formula & space group & system & functional & remark & result \\
\hline
gallium nitride (GaN) & - & Ge–C complex (Ge$_{\mathrm{Ga}}$–C$_{\mathrm{Ga}}$) & HSE06 & - & E$_b$ (positive means attraction) for C$_{\mathrm{Ga}}^{+1}$ + Ge$_{\mathrm{Ga}}^{+1}$ ⇌ (C$_{\mathrm{Ga}}$-Ge$_{\mathrm{Ga}}$)$^{+2}$ -0.19 eV; E$_b$ (positive means attraction) for C$_{\mathrm{Ga}}^{+1}$ + Ge$_{\mathrm{Ga}}^{+1}$ + e⁻ ⇌ (C$_{\mathrm{Ga}}$-Ge$_{\mathrm{Ga}}$)$^{+1}$ 0.41 eV \\
germanium (Ge) & - & Li–In complex (Li$_{\mathrm{i}}$–In$_{\mathrm{Ge}}$) & HSE06 & - & E$_b$ (positive means attraction) for p-type limit, E$_F$ = E$_v$ 0.38 eV; E$_b$ (positive means attraction) for E$_F$ = E$_v$ + E$_g$/2 0.38 eV; E$_b$ (positive means attraction) for n-type limit, E$_F$ = E$_c$ 0.38 eV; E$_b$ (positive means attraction) for neutral defects 1.13 eV \\
alpha-quartz silica & - & B–As complex (B$_{\mathrm{Si}}$–As$_{\mathrm{Si}}$) & HSE06 & - & E$_b$ (positive means attraction) for p-type limit, E$_F$ = E$_v$ -0.02 eV; E$_b$ (positive means attraction) for E$_F$ = E$_v$ + E$_g$/2 1.42 eV; E$_b$ (positive means attraction) for neutral defects 3.97 eV \\
cubic carbon (C) & Fd$\bar{3}$m, no. 227 & B–Al complex (B$_{\mathrm{C}}$–Al$_{\mathrm{C}}$) & r2SCAN & - & E$_b$ (positive means attraction) for Al$_{\mathrm{C}}^{+1}$ + B$_{\mathrm{C}}^{-1}$ ⇌ (Al$_{\mathrm{C}}$-B$_{\mathrm{C}}$)$^{0}$ 1.75 eV; E$_b$ (positive means attraction) for Al$_{\mathrm{C}}^{0}$ + B$_{\mathrm{C}}^{-1}$ ⇌ (Al$_{\mathrm{C}}$-B$_{\mathrm{C}}$)$^{-1}$ -0.06 eV; E$_b$ (positive means attraction) for Al$_{\mathrm{C}}^{-1}$ + B$_{\mathrm{C}}^{-1}$ ⇌ (Al$_{\mathrm{C}}$-B$_{\mathrm{C}}$)$^{-2}$ -3.11 eV \\
monoclinic ordered Hf$_{0.5}$Zr$_{0.5}$O$_2$ & Pc, no. 7 & Ga–Ga complex (Ga$_{\mathrm{Hf}}$–Ga$_{\mathrm{Hf}}$), chemically ordered alloy & r2SCAN & the host may rearrange around Ga_Hf–Ga_Hf(+1); a lower state of Ga_Hf–Ga_Hf(+1) may be missing; the host may rearrange around Ga_Hf(+1) & E$_b$ (positive means attraction) for Ga$_{\mathrm{Hf}}^{0}$ + Ga$_{\mathrm{Hf}}^{+1}$ ⇌ (Ga$_{\mathrm{Hf}}$-Ga$_{\mathrm{Hf}}$)$^{+1}$ 0.52 eV \\
monoclinic gallium(III) oxide & - & vacancy–Sn complex (v$_{\mathrm{Ga}}$–Sn$_{\mathrm{Ga}}$) & PBE0 & Sn_Ga–v_Ga(+2) can rearrange into a lower defect; the host may rearrange around Sn_Ga–v_Ga(+2); Sn_Ga–v_Ga can rearrange into a lower defect; v_Ga(+1) can rearrange into a lower defect; the host may rearrange around v_Ga(+1); v_Ga can rearrange into a lower defect & E$_b$ (positive means attraction) for Sn$_{\mathrm{Ga}}^{+1}$ + v$_{\mathrm{Ga}}^{+1}$ ⇌ (Sn$_{\mathrm{Ga}}$-v$_{\mathrm{Ga}}$)$^{+2}$ 0.33 eV \\
zinc oxide (ZnO) & - & Na–N complex (Na$_{\mathrm{Zn}}$–N$_{\mathrm{O}}$) & HSE06 & N_O–Na_Zn(+4) may not be converged; the host may rearrange around N_O(+3); a level of Na_Zn may be missing & E$_b$ (positive means attraction) for p-type limit, E$_F$ = E$_v$ 3.14 eV \\
4H-SiC & P63mc & vanadium (V, which isn't a vacancy) on Si's site next to a vacancy of Si & HSE06 & V_Si–v_Si(-4) may not be converged; V_Si–v_Si can rearrange into a lower defect; v_Si can rearrange into a lower defect & E$_b$ (positive means attraction) for V$_{\mathrm{Si}}^{-1}$ + v$_{\mathrm{Si}}^{-3}$ ⇌ (V$_{\mathrm{Si}}$-v$_{\mathrm{Si}}$)$^{-4}$ -0.18 eV \\
cubic boron arsenide & - & As–As complex (As$_{\mathrm{B}}$–As$_{\mathrm{B}}$) & r2SCAN & - & E$_b$ (positive means attraction) for As$_{\mathrm{B}}^{+1}$ + As$_{\mathrm{B}}^{+2}$ ⇌ (As$_{\mathrm{B}}$-As$_{\mathrm{B}}$)$^{+3}$ -0.74 eV; E$_b$ (positive means attraction) for As$_{\mathrm{B}}^{+1}$ + As$_{\mathrm{B}}^{+1}$ ⇌ (As$_{\mathrm{B}}$-As$_{\mathrm{B}}$)$^{+2}$ -0.31 eV; E$_b$ (positive means attraction) for As$_{\mathrm{B}}^{0}$ + As$_{\mathrm{B}}^{+1}$ ⇌ (As$_{\mathrm{B}}$-As$_{\mathrm{B}}$)$^{+1}$ 0.21 eV; E$_b$ (positive means attraction) for As$_{\mathrm{B}}^{0}$ + As$_{\mathrm{B}}^{0}$ ⇌ (As$_{\mathrm{B}}$-As$_{\mathrm{B}}$)$^{0}$ 0.44 eV \\
sapphire (aluminum oxide) & - & Zn–C complex (Zn$_{\mathrm{Al}}$–C$_{\mathrm{Al}}$) & HSE06 & - & E$_b$ (positive means attraction) for p-type limit, E$_F$ = E$_v$ 0.22 eV; E$_b$ (positive means attraction) for E$_F$ = E$_v$ + E$_g$/2 0.81 eV; E$_b$ (positive means attraction) for neutral defects 4.54 eV \\
monoclinic IGZO (InGaZnO$_4$) & P2/m, no. 10 & W–Mg complex (W$_{\mathrm{In}}$–Mg$_{\mathrm{Zn}}$), chemically ordered alloy & PBE0 & - & E$_b$ (positive means attraction) for Mg$_{\mathrm{Zn}}^{0}$ + W$_{\mathrm{In}}^{+2}$ ⇌ (Mg$_{\mathrm{Zn}}$-W$_{\mathrm{In}}$)$^{+2}$ 0.02 eV; E$_b$ (positive means attraction) for Mg$_{\mathrm{Zn}}^{0}$ + W$_{\mathrm{In}}^{+1}$ ⇌ (Mg$_{\mathrm{Zn}}$-W$_{\mathrm{In}}$)$^{+1}$ 0.01 eV \\
monoclinic zirconium dioxide & - & Ta–Cl complex (Ta$_{\mathrm{Zr}}$–Cl$_{\mathrm{O}}$) & HSE06 & - & E$_b$ (positive means attraction) for E$_F$ = E$_v$ + E$_g$/2 -0.24 eV; E$_b$ (positive means attraction) for n-type limit, E$_F$ = E$_c$ 0.82 eV; E$_b$ (positive means attraction) for neutral defects 0.54 eV \\
zinc selenide (ZnSe) & - & vacancy–Cl complex (v$_{\mathrm{Se}}$–Cl$_{\mathrm{Se}}$) & HSE06 & the host may rearrange around Cl_Se–v_Se(-1) & E$_b$ (positive means attraction) for Cl$_{\mathrm{Se}}^{+1}$ + v$_{\mathrm{Se}}^{0}$ + 2 e⁻ ⇌ (Cl$_{\mathrm{Se}}$-v$_{\mathrm{Se}}$)$^{-1}$ 1.06 eV \\
ZrSiO4 & I41/amd & Al on Si's site next to interstitial H & PBE0 & - & E$_b$ (positive means attraction) for Al$_{\mathrm{Si}}^{0}$ + H$_{\mathrm{i}}^{+1}$ ⇌ (Al$_{\mathrm{Si}}$-H$_{\mathrm{i}}$)$^{+1}$ 0.41 eV; E$_b$ (positive means attraction) for Al$_{\mathrm{Si}}^{-1}$ + H$_{\mathrm{i}}^{+1}$ ⇌ (Al$_{\mathrm{Si}}$-H$_{\mathrm{i}}$)$^{0}$ 0.76 eV; E$_b$ (positive means attraction) for Al$_{\mathrm{Si}}^{-1}$ + H$_{\mathrm{i}}^{-1}$ ⇌ (Al$_{\mathrm{Si}}$-H$_{\mathrm{i}}$)$^{-2}$ -0.18 eV \\
monoclinic HfO2 & P21/c & Ca on Hf's site next to a vacancy of O & r2SCAN & the host may rearrange around Ca_Hf–v_O(+2); a lower state of Ca_Hf–v_O(+2) may be missing; the host may rearrange around Ca_Hf(0) & E$_b$ (positive means attraction) for Ca$_{\mathrm{Hf}}^{0}$ + v$_{\mathrm{O}}^{+2}$ ⇌ (Ca$_{\mathrm{Hf}}$-v$_{\mathrm{O}}$)$^{+2}$ 0.87 eV \\
wurtzite BeO & P63mc & B on Be's site next to a vacancy of Be & PBE0 & some electrons of B_Be–v_Be(-5) may be the host's own; B_Be–v_Be(-5) may not be converged & E$_b$ (positive means attraction) for B$_{\mathrm{Be}}^{-3}$ + v$_{\mathrm{Be}}^{-2}$ ⇌ (B$_{\mathrm{Be}}$-v$_{\mathrm{Be}}$)$^{-5}$ -1.96 eV \\